Calculated properties

DFT-r2SCAN gives the point defect La_Sr (20-fold site) in monoclinic SrCu₃ (C2/m, No. 12) (1 in 9) a density of states within about 0.4 eV of the Fermi level of 0.458 states/eV per atom.
DFT-HSE06 predicts that hexagonal Y₅Ge₃C (P6₃/mcm, No. 193) has a density of states within about 0.4 eV of the Fermi level of 0.411 states/eV per atom.
DFT-HSE06 gives monoclinic LuAg₅ (C2/m, No. 12) a density of states within about 0.4 eV of the Fermi level of 0.333 states/eV per atom.
DFT-HSE06 gives the point defect Sn_Al in orthorhombic Y₃AlC₃ (Pmma, No. 51) (1 in 4) a density of states within about 0.4 eV of the Fermi level of 0.243 states/eV per atom.
DFT-r2SCAN predicts that a neutral H interstitial in AgCuSnTe3 (P21/m) (24-atom cell) has a density of states within about 0.4 eV of the Fermi level of 0.351 states/eV per atom.
DFT-r2SCAN predicts that Mn substituting for Fe in NbFeRh6 (P4/mmm) (1 in 4) has a density of states within about 0.4 eV of the Fermi level of 0.777 states/eV per atom, a spin polarisation near the Fermi level of 7.13 %, a net spin moment of the cell of 15.86 μB and a largest spin moment on one atom of 3.929 μB.
r2SCAN+rVV10 predicts that a neutral Cu vacancy in NiCu2Al4 (I4/mmm) (28-atom cell) has a density of states within about 0.4 eV of the Fermi level of 0.250 states/eV per atom.
r2SCAN+rVV10 predicts that the point defect Sn_Pd⁰ (next to 10 Pd and 2 Sn) in rhombohedral Pd₅Sn (R32, No. 155) (24-atom cell) has a density of states within about 0.4 eV of the Fermi level of 0.529 states/eV per atom.
DFT-HSE06 gives TiMo5Al2 (P-4m2) a density of states within about 0.4 eV of the Fermi level of 0.420 states/eV per atom.
DFT-r2SCAN gives In substituting for W in MnP-type WP (Pnma) (1 in 16) a density of states within about 0.4 eV of the Fermi level of 0.445 states/eV per atom.
DFT-PBEsol predicts that the point defect V_Ta⁰ in tetragonal TaCo₂Ni (P4/mmm, No. 123) (32-atom cell) has a density of states within about 0.4 eV of the Fermi level of 0.955 states/eV per atom, a spin polarisation near the Fermi level of -40.60 %, a net spin moment of the cell of 10.53 μB and a largest spin moment on one atom of 0.864 μB.
HISS predicts that the point defect Cd_Al (next to 8 Al, 2 Sc and 2 Ti) in tetragonal ScTiAl₆ (P4/mmm, No. 123) (1 in 24) has a density of states within about 0.4 eV of the Fermi level of 0.285 states/eV per atom.